## La8Sb3As2S3 (C2/m)
DFT-r2SCAN results
mean As–neighbor distance (6 nearest neighbors): 3.115 Å
mean Sb–neighbor distance (6 nearest neighbors): 3.144 Å

## MgCd3Se2Te2 (P3m1), neutral magnesium-site vacancy (V_Mg) (next to 3 Se and 1 Te), 48-atom cell
CAM-B3LYP results
remark: doubtful: a hybrid seldom loses a moment, so this one has probably kept a false state from its start
calculated widest band gap in the vicinity of the Fermi level: 1.470 eV
calculated E_LUMO − E_HOMO: 0.000 eV
total magnetic moment per cell: 0.000 Bohr magnetons
max. atomic spin moment m_s: 0.128 Bohr magnetons

## HfMoN (P4/nmm)
r2SCAN+SOC results
density of states within about 0.4 eV of the Fermi energy: 0.383 states/eV per atom

## TaPtSSe3 (P3m1), neutral selenium-site vacancy (V_Se) (site 3 of 3), 24-atom cell, from the pure elements
OFR2 results
remark: doubtful: it includes the strain energy of another functional's geometry
formation enthalpy: 1.79 eV

## NbPtPd4 (Cmmm), (100) surface, 7.8 Å film
OFR2 results
density of states within about 0.2 eV of the Fermi energy: 0.699 states/eV per atom

## Mg3AlB8 (P6/mmm), neutral hydrogen interstitial defect (H_i), 48-atom cell
DFT-r2SCAN results
maximum atomic displacement in the host lattice: 0.112 Å

## Ta2VO6 (P4_2/mnm)
r2SCAN+rVV10 results
remark: not the ground state
max. atomic spin moment m_s: 2.192 Bohr magnetons

## IrRhZn4Si2 (P-6m2)
DFT-PBEsol results
wavenumber of the lowest-lying optical phonon at the Brillouin zone centre (negative if imaginary): 75.97 cm⁻¹

## IrCu (C2/m), (010) surface, 8.0 Å film
r2SCAN+SOC results
E_vac − E_F: 4.68 eV

## In3GaAs2Sb2 (Pmm2)
DFT-PBEsol results
mean atomic volume: 29.9 Å³ per atom

## Mn3Fe6PdNi2 (P4mm), cobalt at the nickel position (Co_Ni) (next to 8 Fe and 4 Mn), 1 in 8
r2SCAN+rVV10 results
density of states within about 0.4 eV of the Fermi energy: 0.634 states/eV per atom
spin polarization near the Fermi level: -52.48 %
total magnetic moment per cell: 120.8 Bohr magnetons
max. atomic spin moment m_s: 3.648 Bohr magnetons

## InAlBP3 (P3m1), (11-20) surface, 9.3 Å film
DFT (LDA) results
ionization potential: 5.21 eV

## HfCo6Ga5 (Cmmm), (010) surface, 12.2 Å film
DFT-HSE06 results
calculated E_gap: 0.00 eV

## paramontroseite VO2 (Pnma)
DFT-HSE06 results
density of states within about 0.4 eV of the Fermi energy: 0.003 states/eV per atom
max. atomic spin moment m_s: 0.889 Bohr magnetons

## BaPb2F5I (P4/nmm), (100) surface, 9.0 Å film
DFT-PBEsol results
calculated E_gap: 2.86 eV

## YAuCuIn (F-43m), (110) surface, 9.5 Å film
DFT-r2SCAN results
average nearest-neighbour interatomic distance: 2.802 Å
geometric slab thickness excluding atomic radii: 8.351 Å
shortest interatomic distance d_min: 2.727 Å

## Sc3SiTe2 (C2/m)
DFT-HSE06 results
density of states within about 0.4 eV of the Fermi energy: 0.328 states/eV per atom

## RhPt8 (I4/mmm), palladium at the platinum position (Pd_Pt) (next to 11 Pt and 1 Rh), 1 in 24
DFT-r2SCAN results
density of states within about 0.4 eV of the Fermi energy: 1.542 states/eV per atom

## BaNb4O6 (Cmmm), chlorine at the oxygen position (Cl_O) (4-fold site), 1 in 18
DFT-r2SCAN results
density of states within about 0.4 eV of the Fermi energy: 0.276 states/eV per atom

## La3Pd (Cmcm), neutral lanthanum self-interstitial (La_i), 24-atom cell
HISS results
density of states within about 0.4 eV of the Fermi energy: 0.937 states/eV per atom

## FrKI2 (R-3m)
PET-MAD-S 1.6 (machine-learned potential) results
wavenumber of the lowest-lying optical phonon at the Brillouin zone centre (negative if imaginary): 32.67 cm⁻¹

## Ta2Cr (I4/mmm), (001) surface, 19.3 Å film
HISS results
E_vac − E_F: 4.21 eV

## Sr4S3 (R-3m), (10-11) surface, 3.6 Å film
DFT-HSE06 results
calculated E_gap: 0.00 eV

## CaPdBN (P4/nmm), (100) surface, 13.1 Å film
r2SCAN+SOC results
remark: doubtful: it includes the strain energy of another functional's geometry
surface energy per unit area: 1.35 J/m2